DFT results

ωB97X-D3(BJ) run on gaseous PbCl2, name: lead dichloride finished: Hirshfeld charge of the lead atom = 0.58 e, partial charge per Cl atom (Hirshfeld) = -0.29 e